Computed values

monoclinic zirconium(IV) oxide (P2_1/c), Os(Zr), charge -3, spin 1/2, about C1 symmetry, nucleus: Zr with 7 O at 2.06 to 2.22 Å, 3.55 Å from the atom with the most spin / HSE06 (remark: hardly checked against measurements for such a metal; this charge is never the stable one; the isotropic part is numerically unsure by about 3 MHz; the isotropic part lacks core polarization) / A(⁹¹Zr) principal value (smallest in magnitude) -4.37 MHz / zirconium-91 principal hyperfine coupling (intermediate in magnitude) -4.58 MHz / ⁹¹Zr hyperfine interaction tensor eigenvalue of greatest magnitude -6.95 MHz